{"formula": "Ga4Se3S", "sg": "Cm, No. 8", "case": "44% unlike-species pairs, Cm ordering", "xc": "r2SCAN+D3(BJ)", "configurational energy relative to the ordered Cm structure containing 39% unlike pairs [meV per atom]": -1.355}